Simulation summary

[r²SCAN + T-matrix and Boltzmann transport] beta-gallium oxide (C2/m), S on the O site, threefold (two octahedral Ga neighbors) O site, neutral, 1e20 defects/cm³, 300 K, relaxation-time approximation (remark: this method missed its lab check): frequency below which phonons contribute 50% of κL = 2.2 THz, Λph at 50% cumulative κph = 88 nm
[r²SCAN + T-matrix and Boltzmann transport] cubic diamond (carbon), substitutional Pd, charge +2, no free-carrier scattering, 1e20 defects/cm³, 300 K, relaxation-time approximation (remark: this method missed its lab check on dopants that give free carriers): frequency below which phonons contribute 50% of κL = 12 THz, Λph at 50% cumulative κph = 180 nm
[r²SCAN + T-matrix and Boltzmann transport] indium gallium zinc oxide (ZnInGaO4) (R3m), Zr on the Ga site, ordered model, charge +1, no free-carrier scattering, 1e20 defects/cm³, 300 K, relaxation-time approximation (remark: this method missed its lab check on dopants that give free carriers; the defect's scattering is probably a little low; the real, disordered material conducts heat much less well): frequency below which phonons contribute 50% of κL = 1.7 THz, Λph at 50% cumulative κph = 200 nm
[HSE06 (partly with r²SCAN force constants) + T-matrix and Boltzmann transport] beta-silicon nitride, O at an interstitial site, charge -2, no free-carrier scattering, 1e20 defects/cm³, 300 K, relaxation-time approximation (remark: the same calculation in r2SCAN missed its lab check on dopants that give free carriers; the defect's scattering is probably a little low; this method makes the pure crystal's conductivity far too high): frequency below which phonons contribute 50% of κL = 3.4 THz, Λph at 50% cumulative κph = 440 nm
[PBEsol (partly with r²SCAN force constants) + T-matrix and Boltzmann transport] rutile germanium dioxide, C on the O site, neutral, 1e20 defects/cm³, 300 K, relaxation-time approximation (remark: the same calculation in r2SCAN missed its lab check; the change in the bonds probably reaches beyond the atoms calculated): frequency below which phonons contribute 50% of κL = 3.9 THz, Λph at 50% cumulative κph = 56 nm
[r²SCAN + T-matrix and Boltzmann transport] 3C-SiC (F-43m), Ta on Si's site, charge +1, no free-carrier scattering, 1e20 defects/cm³, 300 K, relaxation-time approximation (remark: this method missed its lab check on dopants that give free carriers; the defect's scattering is probably a little low): frequency below which phonons contribute 50% of κL = 5.4 THz, Λph at 50% cumulative κph = 110 nm
[HSE06 (partly with r²SCAN force constants) + T-matrix and Boltzmann transport] zinc-blende AlAs (F-43m), vacancy on As's site, charge +3, no free-carrier scattering, 1e20 defects/cm³, 300 K, relaxation-time approximation (remark: the same calculation in r2SCAN missed its lab check on dopants that give free carriers; the defect's scattering is probably a little low; a lower structure may have been missed; this charge state may not be the stable one): frequency below which phonons contribute 50% of κL = 1.3 THz, Λph at 50% cumulative κph = 300 nm
[r²SCAN + T-matrix and Boltzmann transport] zinc-blende GaAs (F-43m), C on Ga's site, charge +1, no free-carrier scattering, 1e20 defects/cm³, 300 K, relaxation-time approximation (remark: this method missed its lab check on dopants that give free carriers; the defect's scattering is probably a little low): frequency below which phonons contribute 50% of κL = 1.5 THz, Λph at 50% cumulative κph = 280 nm